Computed values

CrInO3 (Pnma) by DFT-r2SCAN → energy of formation -2.11 eV/atom
TaSbO4 (Pnna) by DFT-r2SCAN → depth of the self-trapped hole's level 1.45 eV, hole self-trapping energy 0.44 eV
YFe6Ga6 (Immm) by DFT-r2SCAN → shear modulus 71 GPa, Young's modulus 180 GPa
L12 Pt3Fe, (111) slab by DFT-r2SCAN (remark: on (111), nearest to Pt) → barrier to splitting adsorbed H2S in r2SCAN 0.07 eV, transition-state energy for splitting H2S in r2SCAN -0.703 eV
CdHgTe2 (I-42d) by DFT-r2SCAN → volume 35.3 Å³/atom
MnHgTeO6 (P312) by r2SCAN+U → calculated band gap 1.83 eV
ZrMgN2 (R-3m) by DFT-r2SCAN → bulk modulus 190 GPa
Cd4TeS3 (P-43m), (110) slab, atoms: as cut by r2SCAN+rVV10 → semilocal ionisation energy 5.32 eV, semilocal electron affinity 4.22 eV
Ta3O6N (Cm), (110) surface by DFT-r2SCAN → adsorption energy of H2O on a metal or metalloid ion -1.54 eV
Rb2GeTe5 (I4/mcm) by DFT-r2SCAN → volume 37.2 Å³/atom
C2O2N2Br2 (P21/c) by DFT-HSE06 → calculated least direct gap 3.67 eV
IrAuSe4 (P2/m) by G₀W₀@r2SCAN → calculated band gap by G0W0 0.56 eV
Ga3Ta5 (I4/mcm), (110) slab by DFT-r2SCAN → surface energy 2.53 J/m2
YCuSe2 (P21/c) by the study of doping limits (r2SCAN, against HSE06's band edges) → p-type doping limit above the valence-band top -0.07 eV, n-type doping limit below the conduction-band bottom 1.01 eV, lower doping limit -0.07 eV
monoclinic NbAlO4 by DD-r2SCANH with spin-orbit coupling → calculated band gap 5.87 eV
ZnBe2Se3 (Fdd2) by r2SCAN+rVV10 → electrons' distance to the next band at their edge 0.55 eV, holes' least distance to the next band, among the states near their edge 0.00 eV, hole mass in the lightest direction 0.44 mₑ, hole mass in the heaviest direction 1.13 mₑ, distance from the holes' edge to the other spin's 0.00 eV, holes' distance to the next band at their edge 0.02 eV
Ti4Hg2N (Fd-3m), (211) surface by DFT-PBEsol → surface energy 1.46 J/m2
TcNb2Zr (Immm), (103) slab by DFT-r2SCAN → work function 3.47 eV
Cd4Au2Ac (I4/mmm) by DFT-r2SCAN → net moment 0.00 μB/atom
AlGaTe3 (Cc) by r2SCAN+rVV10 → density 5.06 g/cm³, energy above competing phases 2 meV/atom, cohesive energy 3.31 eV/atom
Zn5Ir6Si (Immm) by DFT-r2SCAN → density 15.59 g/cm³, energy above competing phases 4 meV/atom, cohesive energy 4.89 eV/atom, states at Fermi level 0.32 per eV per atom
GaSiO3 (I4_1/a) by DFT-HSE06 → calculated least direct gap 4.41 eV, calculated band gap with spin-orbit coupling 4.39 eV
Mo4Sr5Ba7N16 (P2_1) by DFT-HSE06 → calculated least direct gap 3.09 eV, calculated band gap with spin-orbit coupling 3.07 eV, density 5.23 g/cm³, energy above competing phases -5 meV/atom
NbTaC (P3m1) by revTPSS → volume 13.8 Å³/atom